First-principles data

SnPtEu (Pnma, no. 62) by DFT-r2SCAN => shortest Pt–Sn distance 2.73 Å, shortest Eu–Pt distance 3.09 Å
Au2Mg (Cmcm, no. 63) by DFT-r2SCAN => number of 5d electrons per gold atom in filled states 9.8, mean energy of the filled gold 5d states measured from the Fermi level -4.86 eV
FrI2F (P4/mmm, no. 123) by r²SCAN+rVV10 => main component Vzz of the EFG tensor at Fr 13.9 ×10²¹ V/m², (Vxx − Vyy)/Vzz at the Fr site 0.00, main component Vzz of the EFG tensor at I 129 ×10²¹ V/m², (Vxx − Vyy)/Vzz at the I site 0.00, I quadrupolar coupling constant CQ (absolute value) 2153 MHz, highest nuclear quadrupole resonance frequency of iodine 646 MHz
Np2TlF8 (C2/m, no. 12) by r²SCAN+U => number of 5f electrons per neptunium atom in filled states 3.8, mean energy of the filled neptunium 5f states measured from the Fermi level -1.40 eV, number of 2p electrons per fluorine atom in filled states 5.5, mean energy of the filled fluorine 2p states measured from the Fermi level -5.46 eV